Calculated properties

PET-OMat-S (machine-learned potential) gives manganese cobalt boride (MnCoB) [Pnma, orthorhombic] (remark: not the ground state) a lowest ω_opt(Γ) (< 0 if imaginary) of 181.5 cm-1.
PET-OMAD-S (machine-learned potential) predicts that bismuth antimonide (Bi3Sb) [R3m, rhombohedral] ((0001) biaxial strain, ε = +0.5%) has a lowest ω_opt(Γ) (< 0 if imaginary) of 48.65 cm-1.
PET-OMat-S+D3(BJ) (machine-learned potential) gives an atomically thin sheet of indium gallium selenide (InGaSe2) (uniaxially strained by +2% along a shortest lattice vector) a lowest ω_opt(Γ) (< 0 if imaginary) of 41.58 cm-1.
CHGNet 0.3.0 (machine-learned potential) gives cubic PbHfO3 [Pm-3m] a lowest ω_opt(Γ) (< 0 if imaginary) of -137.7 cm-1.
PET-MAD-S 1.6 (machine-learned potential) predicts that titanium tungsten molybdenum silicide (Ti2WMoSi4) [Pm, monoclinic] (remark: doubtful: it relaxed to a cell whose proportions differ from the given one's by over 8%) has a lowest ω_opt(Γ) (< 0 if imaginary) of 148.8 cm-1.
DFT-PBE gives an atomically thin sheet of GeS (germanium monosulfide) (-0.5% in-plane biaxial strain) a lowest ω_opt(Γ) (< 0 if imaginary) of 85.22 cm-1.
Experimentally, unstrained CaCl2 (hydrophilite, Pnnm) has a refractive index of 1.605 (at 589 nm). DFT-PBEsol gives CaCl2 (calcium chloride) [Fm-3m, cubic] (+3% (001) biaxial strain, out-of-plane dimension fixed) a lowest ω_opt(Γ) (< 0 if imaginary) of 129.4 cm-1, an average high-frequency dielectric constant of 3.134, a directionally averaged long-wavelength refractive index of 1.770 and a double refraction (ne − no) of -0.004.
DFT-PBE predicts that Pb2HfTiO6 [Pmm2] (-1.6% biaxial strain in the (001) plane) has a lowest ω_opt(Γ) (< 0 if imaginary) of 46.79 cm-1, an average high-frequency dielectric constant of 6.111 and a directionally averaged long-wavelength refractive index of 2.472.